Calculated properties

cubic GaAs, gallium vacancy paired with a substitutional tellurium impurity at the arsenic site, charge -1, spin 1/2, about Cs symmetry, nucleus: As with 4 Ga at 2.45 to 2.48 Å, 4.06 Å from the atom with the most spin, mean of 2 alike
functional: HSE
remark: sensitive to the k-mesh
CQ(⁷⁵As): 13.6 MHz
EFG asymmetry parameter η: 0.56
Voronoi atomic spin population ρ: 0.047 electrons
s-orbital spin population in the atom's PAW sphere: 0.001 electrons
Np↑ − Np↓ in the atom's PAW sphere: 0.028 electrons